ZnO, on the r2SCAN structure / G₀W₀@r²SCAN, plus r²SCAN's shift by spin-orbit coupling / calculated bandgap: 3.12 eV; vs experimental value: band gap = 3.37 eV (wurtzite)
SiC (space group No. 186), Vac_C[0] defect, site 2b at 1/3 2/3 0.36, C-rich / r²SCAN / net moment change: 0.0 Bohr magnetons
Mn3Ir (space group No. 59) / r²SCAN / hyperbolic bandwidth: 0.00 eV
ordered Hg0.8Cd0.2F2 (space group No. 87) / r²SCAN / mercury electric field gradient (V_zz): 0.78 ×10²¹ V/m² / (V_xx − V_yy)/V_zz at the Hg site: 0.91 / Hg quadrupolar coupling constant C_Q (absolute value): 7.27 MHz / max. NQR freq. (Hg): 4.11 MHz
P-421c Pd4Se(100) on P-4m2 InGaP2(100) [zincblende (110)] / r²SCAN+rVV10 (remark: this method failed a lab check: work of separation) / work of separation (WoS): 2.51 J/m²
TlTi5Se8 (space group C2/m) / r²SCAN + SOC / magnetocrystalline anisotropy energy per unit volume: 0.20 MJ/m³ / anisotropy energy E_ani: 0.075 meV per magnetic atom
Sr2Bi2O7 (space group No. 74), Bi_i defect / r²SCAN with HSE06 band edges / PL FWHM (300 K, hole capture, initial charge +4): 0.36 eV
FeCoPt2 (space group P4/mmm) / r²SCAN + SOC / magnetocrystalline anisotropy energy per unit volume: 10.7 MJ/m³ / anisotropy energy E_ani: 1.8 meV per magnetic atom / anisotropy field B_a: 21 T / magnetic hardness parameter: 2.86 / theoretical (BH)_max: 326 kJ/m³